Compound & Space group & Case & Method & Remark & Result \\
\hline
triclinic RbNbO$_{3}$ & - & T = 300 K & r2SCAN & - & median speed of heat-carrying phonons along the lowest-κ direction 0.98 km s⁻¹; median relaxation time τ of the heat carriers in the most thermally resistive direction 1.3 ps \\
AgCoS2 & R-3m & electrons & r2SCAN + spin-orbit coupling & The undoped crystal's own electrons and holes change the coefficient by 10 μV/K or more up to 10¹⁸ per cm³ at 600 K and up to 10¹⁹ at 900 K, and the second set's often at heavier doping and lower temperature too. Those values hang on the gap, and on giving electrons and holes the same relaxation time. r2SCAN usually makes a gap too narrow. HSE06 gives these bands a gap of 1.23 eV & S (900 K, doping 1e+18 cm⁻³) -322 uV/K; S (900 K, doping 1e+19 cm⁻³) -384 uV/K; S (900 K, doping 1e+20 cm⁻³) -321 uV/K; S (900 K, doping 1e+21 cm⁻³) -157 uV/K \\